Simulation summary

With TASK, we obtain for an O vacancy with 2 La in place of 2 Hf beside it near the interface of amorphous HfO2 on monolayer WS2 (distance from interface 1 into the amorphous HfO₂: 1.1 Å) (remark: one site in one model; one charge is only metastable; a nearby site is lower; a lower state of another sort isn't counted; the same calculation in HSE06 missed its lab check) a transition level above valence band of monolayer WS2 (+1/0) of -0.63 eV.
With r2SCAN, we obtain for an O atom (bonded to 3 In; 3.04 Å from the defect) at an O vacancy holding two H (charge 0; as two H on metals; the missing O was bonded to 3 In; nearest metals In at 2.2 Å, In at 2.3 Å, In at 2.4 Å, In at 3.2 Å and In at 3.2 Å) in amorphous In₂O₃ (a-In₂O₃) (remark: such values missed their lab check; a learned potential made the glass) a quadrupole coupling C_Q of ¹⁷O of -3.39 MHz and a field-gradient asymmetry η of 0.50.
Calculations on Y on La's site next to Y on La's site in hexagonal La2O3 (P-3m1) (charge +1, spin 1/2, about Cs symmetry, nucleus: La with 7 O at 2.35 to 2.74 Å, 4.76 Å from the atom with the most spin) with PBEsol on HSE06 geometries yield a net spin on the atom (in its Voronoi cell) of 0.005 electrons.
Calculations on the band of the skeletal bend at CH bonded to two C and Ru (mixed with the bend of CH bonded to two C and Ru; skeletal bend at Ru bonded to five C and four Mo; the higher in wavenumber of 2 such; 2 modes per cell) at the reacting site after the step RuCp2 → Ru(C5H5)* + C5H5* on clean Mo(110) surface (1.1 nm² surface cell) with r²SCAN+rVV10 (remark: not checked against measurements; the product may have lower forms) yield an infrared intensity (per cell, field normal to the surface) of 0.3 km/mol.
With r²SCAN+rVV10//rev-vdW-DF2, we obtain for the reaction SiH2Cl2* → SiH2Cl* + Cl* on Ni/Si-terminated NiSi(111) precovered with 1.9 dmap per nm² (1.54 nm² cell, dmap: 1-dimethylamino-2-propoxide) (remark: the same calculation in rev-vdW-DF2 missed its lab check on clean surfaces' barriers; the layer has a lower arrangement that the search missed; the barrier may be too high, as the path starts above the reactants' lowest state; only an estimate, as no saddle converged) a reverse activation barrier from the separately adsorbed products of 1.97 eV and an energy of the transition state relative to the gas-phase reactant of 0.09 eV.
Calculations on a Cl atom (bonded to Hf; one of 4 alike) of intact adsorbed HfCl4 on OH–Si(111) with 100% coverage of the atop sites (coverage 0.87 × 10¹⁴ cm⁻²) with r²SCAN ΔSCF on r²SCAN+rVV10 geometries (remark: not checked against measurements; an idealized termination) yield a core-level Cl 2p3/2 binding-energy shift (relative to Cl bonded to Hf in gaseous HfCl4) of -2.87 eV, an initial-state part of the Cl 2p3/2 shift (relative to Cl bonded to Hf in gaseous HfCl4) of -1.61 eV and a final-state (screening) part of the Cl 2p3/2 shift (relative to Cl bonded to Hf in gaseous HfCl4) of -1.26 eV.
With r²SCAN+rVV10, we obtain for the reaction Ga-O-H* + SiH(NMe2)3 → Ga-O-SiH(NMe2)2* + HNMe2 (next cycle's ligand exchange; following O-H* + GaMe3 → O-GaMe2* + CH4 and then O-GaMe2* + H2O → O-GaMe(OH)* + CH4 and then O-GaMe(OH)* + H2O → O-Ga(OH)2* + CH4; the grafted Ga is bonded to one O and one OH of the surface) on α-cristobalite SiO2(101) with 4.9 single silanols per nm² (1.63 nm² cell) (remark: the starting surface has a lower form) a H-N distance at the transition state (a bond that the reaction forms) of 1.05 Å, a Si-O distance at the transition state (a bond that the reaction forms) of 2.57 Å, a O-H distance at the transition state (a bond that the reaction breaks) of 1.74 Å and a Si-N distance at the transition state (a bond that the reaction breaks) of 1.85 Å.
Calculations on an O atom (neighbours Zn at 1.86 Å (which has 4 O), In at 2.07 Å (5 O), In at 2.09 Å (5 O); 1.98 Å from the defect) at an O vacancy (charge +2; the missing O was bonded to 2 In, 1 Ga and 1 Zn; nearest metals In at 2.5 Å, Zn at 2.5 Å, In at 2.6 Å, Ga at 3.1 Å and Ga at 3.1 Å) in amorphous phase of In-Ga-Zn-O with 3:2:1 cation stoichiometry with r²SCAN with half a core hole (remark: such values missed their lab check; a learned potential made the glass) yield a shift of the onset of the O K-edge absorption (relative to the same atom without the defect) of -0.21 eV and a shift of the centroid of the O K-edge absorption (relative to the same atom without the defect) of -0.01 eV.
Calculations on an O atom (bonded to 2 Ga and 1 Zn; 3.50 Å from the defect) at an O vacancy (charge 0; the missing O was bonded to 1 In, 1 Ga and 1 Zn; nearest metals Ga at 1.7 Å, Zn at 1.7 Å, In at 2.9 Å, Ga at 3.1 Å and Ga at 3.2 Å) in amorphous phase of In-Ga-Zn-O with 1:2:1 cation stoichiometry with LAK on r²SCAN geometries (remark: such values missed their lab check; a learned potential made the glass; includes a lasting rearrangement of the glass) yield a quadrupole coupling C_Q of ¹⁷O of 4.33 MHz.
Calculations on an antiparallel bilayer of MgBr2 on SnSe2 with its upper layer shifted 1/6 of the cell's long diagonal from AbC CbA stacking (sites lettered from the bottom, anions in capitals, strained to a common lattice, AbC AcB is at 1/3) with r²SCAN+rVV10 (remark: not checked against measurements) yield an energy relative to AbC AcB stacking of 36.93 meV per unit cell, an interlayer spacing between the facing atomic planes of 3.646 Å and an electrostatic potential step (vacuum above minus below) of 69.0 mV.
With r²SCAN with HSE06 band edges, we obtain for interstitial Mo in ordered Mg₀.₅Zn₀.₅O (Pmc2₁) (alloy with an ordered atomic arrangement) (remark: a lower state may be missing; an unsure finite-size correction; a charge may not be stable; such peaks were too low in GaN) an emission peak if radiative (electron capture at charge +3) of 0.95 eV.
Calculations on an O atom (bonded to 2 Ga and 1 Zn at 1.83 to 1.89 Å) in amorphous Ga-Zn oxide (Ga:Zn = 2:1) (defect-free, quenched sample 5) with r²SCAN with semicore states (remark: such values missed their lab check; a learned potential made the glass) yield a quadrupole coupling C_Q of ¹⁷O of 6.04 MHz.
Calculations on a free-standing (210) slab of antipolar orthorhombic (Pbca) Hf₀.₅Zr₀.₅O₂ with 8 cation layers (indices defined for lattice constants 10.0, 5.2, 5.1 Å, hafnium and zirconium occupying alternate planes, double-sided adsorption with 6 H₂O per side in a 73 Å² cell) with r²SCAN+rVV10 (remark: not checked against measurements; sensitive to the arrangement of H) yield a change from the bulk in the spacing between cation layers 1 and 2 (counted from the face with the higher vacuum level) of 2.7 %, a change from the bulk in the spacing between cation layers 2 and 3 (counted from the face with the higher vacuum level) of -1.5 %, a change from the bulk in the spacing between cation layers 3 and 4 (counted from the face with the higher vacuum level) of 1.5 %, a change from the bulk in the spacing between cation layers 4 and 5 (counted from the face with the higher vacuum level) of -0.7 %, a change from the bulk in the spacing between cation layers 5 and 6 (counted from the face with the higher vacuum level) of 1.4 % and a change from the bulk in the spacing between cation layers 6 and 7 (counted from the face with the higher vacuum level) of -1.4 %.
Calculations on O on As's site next to a vacancy of Al in zinc-blende AlAs (F-43m) (in its lowest form at each charge) with HSE06 (remark: not checked against measurements) yield a change in formation energy at a hydrostatic volume change of -1.5% (charge -1, Fermi level at the valence band top) of -246 meV, a change in formation energy at a hydrostatic volume change of +1.5% (charge -1, Fermi level at the valence band top) of 220 meV, a change in formation energy at +2% biaxial strain in the (001) plane in the most favourable orientation (charge -1, Fermi level at the valence band top) of 96 meV, a change in formation energy at -1% strain under uniaxial stress along [110] in the most favourable orientation (charge -1, Fermi level at the valence band top) of -215 meV and a change in formation energy at +1% strain under uniaxial stress along [110] in the most favourable orientation (charge -1, Fermi level at the valence band top) of -2 meV.
Calculations on an O atom (of a hydroxyl; neighbours Zn at 2.04 Å (which has 5 O), In at 2.23 Å (6 O), In at 2.38 Å (7 O); H at 0.970 Å; 0.97 Å from the defect) at interstitial H (charge +1; as a hydroxyl; nearest metals In at 2.5 Å, In at 2.7 Å, In at 2.7 Å, In at 2.7 Å and Zn at 2.7 Å) in amorphous phase of In-Ga-Zn-O with 2:2:1 cation stoichiometry with r²SCAN with half a core hole (remark: such values missed their lab check; a learned potential made the glass; includes a lasting rearrangement of the glass) yield a shift of the onset of the O K-edge absorption (relative to the same atom without the defect) of 2.57 eV and a shift of the centroid of the O K-edge absorption (relative to the same atom without the defect) of 1.59 eV.
With harmonic transition-state theory on optB88-vdW//rev-vdW-DF2, we obtain for the reaction Ru(cymene)(tmm)* → Ru(cyclo[C(C(CH3)2)CHCHC(CH3)CHCH])(tmm)* + H* on Ru(0001) precovered with 7.5 NH per nm² (1.59 nm² cell, cymene: p-cymene, tmm: trimethylenemethane) (remark: the same calculation in rev-vdW-DF2 missed its lab check on clean surfaces' barriers; the layer has a lower arrangement that the search missed; any barrier to entering the layer is left out; may be too fast, as any rise to the separated fragments isn't counted) a log10 of the reaction probability per collision from the gas (300 °C, if the layer doesn't block it) of -5.3.